We ran AM05 on calcium cobalt tungsten sulfide (Ca2CoWS6) (space group Fm-3m) (8 GPa) and found that its V/N is 17.9 Å³ per atom.
When chromium rhenium oxide (CrRe2O9) (space group P4/mmm) (lattice fixed to that of WRe2O9) is calculated with WC (remark: doubtful), the D(E) averaged from about 0.4 eV below to about 0.4 eV above EF is 0.252 states/eV per atom.
When wurtzite AlN (space group P63mc) (+3.6% biaxial strain in the (0001) plane) is calculated with PET-MAD-S 1.6 (machine-learned potential), the E_strain is 33.71 meV per atom and the mean biaxial stress (tension positive) is 13.49 GPa.
We ran GW (G0W0 from PBE) on WMoTe4 (space group P-6m2) (+0.8% biaxial strain in the (0001) plane) and found that its theoretical direct band gap is 1.192 eV.
We ran r2SCAN meta-GGA on LaAl2 (space group Fd-3m) (on the lattice of ScAl2) and found that its lowest optical phonon frequency at Γ (imaginary shown as negative) is 134.3 cm-1.
When Mo2ReS5Se (space group P3m1) is calculated with PBE+D3(BJ), the magnetic moment is 0.06 μB per atom.
We ran GFN1-xTB (tight binding) on molybdenum tungsten selenide (Mo3WSe8) (space group Pmm2) and found that its V/N is 19.7 Å³ per atom.
When RuNi2Ga intermetallic (space group Fm-3m) is calculated with MS2, the magnetic moment is 0.44 μB per atom.
We ran GW (G0W0 from LDA) on sphalerite (ZnS) (biaxial ε∥ = -3.6%, (001) plane) and found that its theoretical direct band gap is 3.398 eV. Measurements on unstrained ZnS (sphalerite, F-43m) find a band gap of 3.6 eV.
We ran MACE-MPA-0 (machine-learned potential) on iron cobalt boride (Fe3CoB2) (space group Fmm2) (+2.4% uniaxial deformation along [010]) and found that its E_strain is 5.579 meV per atom and its uniaxial stress (+ tensile, − compressive) is 8.142 GPa.
When SnSi2Ge3 (space group P3m1) (+0.5% uniaxial strain along [0001]) is calculated with SevenNet-l3i5 (machine-learned potential), the V/N is 24.2 Å³ per atom.
When MgZnSSe (space group P3m1) ((0001) plane strained biaxially by +3%, remaining dimensions unchanged) is calculated with DFT (PBE), the direction-averaged hole mass mh (harmonic mean) is 0.504 m₀, the E_strain is 14.60 meV per atom and the mean biaxial stress (tension positive) is 3.238 GPa.